DFT results

Crystal & Space group & Functional & Alloy formation enthalpy from the P$\bar{3}$m1 parent compounds MgAl$_2$C$_2$ and CaAl$_2$C$_2$ [meV per atom] \\
\hline
CaMg2Al6C6 & P-31m & r2SCAN+D4 & 21.05 \\